{"compound": "Zn₁₆Sn₈Si₈P₃₁H", "space_group": "P1", "method": "r²SCAN", "magnetic moment per atom [Bohr magnetons per atom]": 0.00}
{"compound": "Tl₂ScInO₄", "space_group": "P2/m", "method": "HSE", "magnetic moment per atom [Bohr magnetons per atom]": 0.00}
{"compound": "InBrF₂", "space_group": "P4₂/mnm", "method": "r²SCAN", "magnetic moment per atom [Bohr magnetons per atom]": 0.00}
{"compound": "Bi₂₅RuO₄₀", "space_group": "R3", "method": "r²SCAN", "remark": "the magnetic order is undecided", "magnetic moment per atom [Bohr magnetons per atom]": 0.05}
{"compound": "Re₂FeNi₁₂Rh₈B₆", "space_group": "Fm3̄m", "method": "r²SCAN", "magnetic moment per atom [Bohr magnetons per atom]": 0.30}
{"compound": "NaSnP", "space_group": "P6₃mc", "method": "r²SCAN", "magnetic moment per atom [Bohr magnetons per atom]": 0.00}
{"compound": "GaClF₂", "space_group": "P1̄", "method": "HSE06+D3", "magnetic moment per atom [Bohr magnetons per atom]": 0.00}
{"compound": "MgSnS₂", "space_group": "P2₁/m", "method": "HSE06+D3", "magnetic moment per atom [Bohr magnetons per atom]": 0.00}
{"compound": "V₂WO₈", "space_group": "P3̄m1", "method": "r2SCAN+D4", "magnetic moment per atom [Bohr magnetons per atom]": 0.00}
{"compound": "SnWO4", "space_group": "Pnma", "method": "r²SCAN", "magnetic moment per atom [Bohr magnetons per atom]": 0.00}
{"compound": "Li15CuNi4(PO4)8", "space_group": "P1", "method": "r2SCAN+U", "remark": "the magnetic order is undecided", "magnetic moment per atom [Bohr magnetons per atom]": 0.00}
{"compound": "Rb2Ba6CuTa3Nb6O30", "space_group": "P2/m", "method": "r²SCAN", "magnetic moment per atom [Bohr magnetons per atom]": 0.00}
{"compound": "Ti₂OsAl", "space_group": "Fm3̄m", "method": "r²SCAN", "magnetic moment per atom [Bohr magnetons per atom]": 0.00}
{"compound": "3R-ZrCl2", "space_group": "R3m", "method": "HSE06+D3", "magnetic moment per atom [Bohr magnetons per atom]": 0.00}
{"compound": "ordered Mg₀.₅Zn₀.₅O", "space_group": "Pmc2₁", "method": "r2SCAN+rVV10", "magnetic moment per atom [Bohr magnetons per atom]": 0.00}
{"compound": "InO(NO₃)", "space_group": "Aem2", "method": "rev-vdW-DF2", "magnetic moment per atom [Bohr magnetons per atom]": 0.00}
{"compound": "Mg₃HfTi₂N₆", "space_group": "C2/m", "method": "vdW-DF-cx", "magnetic moment per atom [Bohr magnetons per atom]": 0.00}
{"compound": "RbFe₁₂Co₁₄Ga₄", "space_group": "Cmcm", "method": "r²SCAN", "remark": "the magnetic order is undecided", "magnetic moment per atom [Bohr magnetons per atom]": 1.89}
{"compound": "BaYAgSeS₂", "space_group": "P2₁/m", "method": "r²SCAN", "magnetic moment per atom [Bohr magnetons per atom]": 0.00}
{"compound": "KBa3Hf2TaO10", "space_group": "P4/mmm", "method": "r²SCAN", "magnetic moment per atom [Bohr magnetons per atom]": 0.00}
{"compound": "LiBi₄S₇", "space_group": "P1", "method": "r2SCAN+rVV10", "magnetic moment per atom [Bohr magnetons per atom]": 0.00}
{"compound": "WAl₃", "space_group": "I4/mmm", "method": "r²SCAN", "magnetic moment per atom [Bohr magnetons per atom]": 0.00}
{"compound": "CaCd₂ZnTe₄", "space_group": "I4̄", "method": "HSE06+D3", "magnetic moment per atom [Bohr magnetons per atom]": 0.00}
{"compound": "HgSCl", "space_group": "P3̄m1", "method": "r2SCAN+rVV10", "magnetic moment per atom [Bohr magnetons per atom]": 0.00}
{"compound": "CdZn2BeTe4", "space_group": "Pmc21", "method": "r2SCAN+rVV10", "magnetic moment per atom [Bohr magnetons per atom]": 0.00}
{"compound": "TbMgPd", "space_group": "P6̄2m", "method": "r²SCAN", "remark": "4f moments left out", "magnetic moment per atom [Bohr magnetons per atom]": 0.00}
{"compound": "ordered MgTe₀.₂₅Se₀.₇₅", "space_group": "P6̄m2", "method": "r²SCAN", "magnetic moment per atom [Bohr magnetons per atom]": 0.00}
{"compound": "HfTi₂C₂As", "space_group": "P6₃/mmc", "method": "r²SCAN", "magnetic moment per atom [Bohr magnetons per atom]": 0.00}
{"compound": "BaMgSi", "space_group": "P4/nmm", "method": "r2SCAN+rVV10", "magnetic moment per atom [Bohr magnetons per atom]": 0.00}
{"compound": "LiTlO₂", "space_group": "I4₁/amd", "method": "r2SCAN+rVV10", "magnetic moment per atom [Bohr magnetons per atom]": 0.00}
{"compound": "Zr3PS4", "space_group": "C2/m", "method": "r²SCAN", "magnetic moment per atom [Bohr magnetons per atom]": 0.00}
{"compound": "trirutile ZnTa₂O₆", "method": "HSE", "magnetic moment per atom [Bohr magnetons per atom]": 0.00}